| crystal | space group | case | method | remark | result |
|---|---|---|---|---|---|
| N dangling bond (backed by three Si) near the interface of Si3N4 on Si(111) | - | 5.2 Å into the amorphous Si3N4 from interface 1, total charge 0, reaction: N-H + H′2 → N-H′ + HH′ | r²SCAN + harmonic transition-state theory | one path at one site in one model; only H's modes are counted; no tunnelling; not checked against measurements | kinetic isotope effect on the forward rate, hydrogen over deuterium (at 125 °C) 4.3; kinetic isotope effect on the forward rate, hydrogen over deuterium (at 400 °C) 3.0; kinetic isotope effect on the reverse rate, hydrogen over deuterium (at 125 °C) 4.3; kinetic isotope effect on the reverse rate, hydrogen over deuterium (at 400 °C) 3.0 |
| β-Si3N4 | #176 | C–Si defect pair (CN–SiN), S = 1/2 center of charge -1 and roughly C1 symmetry, on one N site coordinated by 3 Si at 1.73 Å on average and another by 3 Si at 1.73 Å on average | PBEsol on HSE06 geometries | this charge is never the stable one | net spin on all the C atoms 0.07 electrons; net spin on all the N atoms 0.29 electrons; net spin on all the Si atoms 0.64 electrons |
| zircon-type HfSiO4 | - | P–Si defect pair (PSi–SiHf), charge 0, spin 1/2, about C1 symmetry, nucleus: Hf with 8 O at 2.11 to 2.26 Å, 6.21 Å from the atom with the most spin | HSE06 | - | net spin on the atom (in its Voronoi cell) 0.001 electrons; net d spin on the atom (in its PAW sphere) 0.001 electrons |
| 4H-SiC | #186 | Sc at the Si position (ScSi), 4H polytype, charge 0, spin 1/2, on the quasi-cubic site of Si, about Cs symmetry, nucleus: Si with 4 C at 1.87 to 1.88 Å, 1.87 Å from the atom with the most spin, mean of 3 alike | PBEsol on HSE06 geometries | the isotropic part lacks core polarization | isotropic ²⁹Si hyperfine coupling a 13.9 MHz; axial ²⁹Si hyperfine coupling b (A∥ = a + 2b) -0.81 MHz |